{"compound": "clean Cu(111)", "system": "RuO4 adsorbed on a full inhibitor layer of CF3COOH (bound by CF3COOH → C2O2F3* + ½ H2; 6.1 per nm²), 1.48 nm² cell", "method": "r2SCAN+rVV10", "remark": "it binds more strongly between the inhibitors", "minimum interatomic distance between Ru of the adsorbed molecule and F of the inhibitor layer [Å]": 3.17, "z(Ru, precursor) − z(top heavy atom, undisturbed layer) [Å]": 2.9, "Bader net charge of the adsorbate [e]": 0.00}
{"compound": "bare TiN(100)", "system": "RuO4 adsorbed on a full inhibitor layer of CF3COOH (bound by CF3COOH → C2O2F3* + ½ H2; 5.6 per nm²), 1.78 nm² cell", "method": "r2SCAN+rVV10", "remark": "its electronic state is in doubt", "minimum interatomic distance between Ru of the adsorbed molecule and F of the inhibitor layer [Å]": 3.35, "z(Ru, precursor) − z(top heavy atom, undisturbed layer) [Å]": 2.8, "Bader net charge of the adsorbate [e]": -0.04}